| compound | space group | system | method | remark | substitution energy E_sub [eV] |
|---|---|---|---|---|---|
| LaPd8In2 | P-1 | Au substituting for Pd (site 4 of 4), 1 in 24 | PET-OMat-S (machine-learned potential) | - | 0.09 |
| WMoRu₃Co₃ | P-6m2, hexagonal | Fe_Ru center, 1 in 9 | DFT-HSE06 | - | 1.69 |
| ZrTa₅Al₂C₄ | P-3m1, trigonal | W_Ta center (site 3 of 3), 1 in 20 | MACE-MPA-0 (machine-learned potential) | - | 1.59 |
| In₂Sb₂S₃Te₃ | R3m, rhombohedral | P_S center (site 3 of 3), 1 in 12 | r2SCAN+D3(BJ) | - | 1.90 |
| Y₅Ir₃ | P6₃/mcm, hexagonal | Ca_Y center (14-fold site), 1 in 20 | r2SCAN+rVV10 | - | 0.67 |
| ScSbSeTe₂ | - | As_Se center in a sheet, 1 in 4 | r2SCAN+rVV10 | - | 1.86 |
| Ba₂ZnSi₂O₇ | C2/c, monoclinic | S_O center (site 4 of 4), 1 in 14 | SevenNet-l3i5 (machine-learned potential) | - | 3.20 |
| Zr₆PtSb₂ | P31m, trigonal | Bi_Sb center, 1 in 12 | PET-OMat-S (machine-learned potential) | - | 0.98 |
| RuFeRhGa | F-43m, cubic | Ag_Ru center, 1 in 8 | DFT-PBEsol | - | 0.78 |
| La3BiSe2 | P-3m1 | Te substituting for Se, 1 in 8 | DFT-PBEsol | - | 0.88 |
| scheelite-type YVO4 | I41/a | In substituting for Y, 1 in 4 | DFT-PBEsol | - | 6.22 |
| Ba₃Ru₂NiO₉ | P-3m1, trigonal | Re_Ru center, 1 in 4 | DFT-HSE06 | not the ground state; doubtful: it includes the strain energy of another functional's geometry | -1.54 |
| Fe₁₃Ga₃ | Amm2, orthorhombic | Cd_Ga center (next to 12 Fe and 2 Ga), 1 in 6 | PET-OMat-S (machine-learned potential) | - | 1.78 |
| K₂NaCdF₆ | I4/m, tetragonal | Hg_Cd center, 1 in 4 | rMS-RPBEl | doubtful: it includes the strain energy of another functional's geometry | 1.67 |
| TiV | P4/nmm, tetragonal | Nb_Ti center, 1 in 16 | DFT-r2SCAN | - | -0.06 |
| B20 TcSi | - | Al_Si center, 1 in 16 | DFT-HSE06 | - | 0.48 |
| bismuth disulfide | C2/m, monoclinic | Sb_Bi center (site 1 of 2), 1 in 12 | DFT (LDA) | doubtful: it includes the strain energy of another functional's geometry | 0.26 |
| Mg3Zn4O7 | Imm2 | In substituting for Mg (site 2 of 2), 1 in 6 | DFT-HSE06 | doubtful: it includes the strain energy of another functional's geometry | 3.81 |
| Hf₅BN₄ | I4/m, tetragonal | Se_N center, 1 in 12 | BLYP | doubtful: it includes the strain energy of another functional's geometry | 4.43 |
| Ba₃Sb₂O | Pbam, orthorhombic | Te_Sb center (site 2 of 2), 1 in 16 | DFT-r2SCAN | - | -0.68 |
| MgLa₂ZrO₆ | P2₁/c, monoclinic | Sc_Zr center, 1 in 4 | r2SCAN+D3(BJ)-ATM | - | 2.67 |
| Cs₂PtF₄Cl₂ | I4/mmm, tetragonal | Ba_Cs center, 1 in 8 | DFT-PBEsol | doubtful | -1.91 |
| La2AuCu4Si3 | C222 | Al substituting for Si (5-fold site), 1 in 9 | DFT-PBEsol | - | 0.72 |
| α-copper indium selenide | - | Cl_Se center, 1 in 16 | DFT-PBEsol | - | 0.60 |